Formula, Symmetry, Theory, Remark, "Energy of mixing ΔE_mix (reference states: GeTe2 and TiTe2, both in space group Pbcn) [meV per atom]"
TiGeTe4, P21212, optB86b-vdW, doubtful: it includes the strain energy of another functional's geometry, 10.21
TiGe3Te8, P2, r²SCAN, doubtful: the cell and its end members may not have kept one structure, 32.62